First-principles data

- a-ZrO₂/a-Al₂O₃ interface with a nearby oxygen vacancy, distance to interface 2 = 4.1 Å, in a-ZrO₂, Zr coordination number 3: TASK (remark: one site in one model; a metastable level in HSE06; not converged with the cell's size; a lower structure may be missing; the same calculation in HSE06 missed its lab check) ε(+2/+1) − E_VBM, a-ZrO₂ 3.56 eV
- an O vacancy near the interface of amorphous ZrO2 on amorphous SiO2, 2.7 Å into the amorphous ZrO2 from interface 1, at a site bonded to 3 Zr: TASK (remark: one site in one model; the glass itself may hold the carrier; includes a wider rearrangement of the stack; not converged with the cell's size; the same calculation in HSE06 missed its lab check) ε(+1/0) − E_VBM, a-ZrO₂ 4.23 eV